First-principles data

Within DFT-PBEsol, AlN (space group #186) (B4 structure, compression ∥ [2-1-10], uniaxial stress state) (remark: not checked against measurements; in r2SCAN an instability sets in before the peak) is found to have an ideal strength in compression (first peak of true stress vs. strain) of 213.5 GPa and a compressive ε<sub>eng</sub> at σ<sub>peak</sub> of 27.6 %. TaN (space group #187) (WC prototype, [0001] compression, all other stresses zero) was studied in RPBE (remark: not checked against measurements; in r2SCAN an instability sets in before the peak), where its ideal strength in compression (first peak of true stress vs. strain) equals 319.2 GPa and its compressive ε<sub>eng</sub> at σ<sub>peak</sub> equals 25 %. Si<sub>3</sub>N<sub>4</sub> (space group #176) (β-Si<sub>3</sub>N<sub>4</sub> structure, uniaxial compression along [10-10], all other stress components relaxed) was studied in DFT-r2SCAN (remark: not checked against measurements), where its ideal strength in compression (first peak of true stress vs. strain) equals 31.5 GPa, its compressive ε<sub>eng</sub> at σ<sub>peak</sub> equals 12 % and its normalised ideal strength σ<sub>id</sub>/E equals 0.091. Within DFT-r2SCAN, Ga<sub>2</sub>O<sub>3</sub> (space group #12) (β-Ga2O3 structure, b < c < a, β = 104°, uniaxial compression along [100], all other stress components relaxed) (remark: not checked against measurements) is found to have an ideal strength in compression (first peak of true stress vs. strain) of 9.44 GPa, a compressive ε<sub>eng</sub> at σ<sub>peak</sub> of 8.8 % and a normalised ideal strength σ<sub>id</sub>/E of 0.057. Within HSE06 on r²SCAN geometries, Si (space group #227) (compressive loading in the [100] direction, uniaxial stress state) (remark: not checked against measurements; a rough estimate, from a coarse k-mesh) is found to have an ideal compressive strength (estimated at the r2SCAN peak strain) of 13.7 GPa. Within DFT-r2SCAN, Al<sub>2</sub>O<sub>3</sub> (space group #167) (corundum structure, uniaxial compression along [2-1-10], all other stress components relaxed) (remark: not checked against measurements) is found to have an ideal strength in compression (first peak of true stress vs. strain) of 45.2 GPa, a compressive ε<sub>eng</sub> at σ<sub>peak</sub> of 12 % and a normalised ideal strength σ<sub>id</sub>/E of 0.104. Within DFT-PBEsol, InP (space group F-43m) (in compression along [110], other stresses relaxed) (remark: not checked against measurements; in r2SCAN an instability sets in before the peak) is found to have an ideal strength in compression (first peak of true stress vs. strain) of 18.8 GPa and a compressive ε<sub>eng</sub> at σ<sub>peak</sub> of 18 %.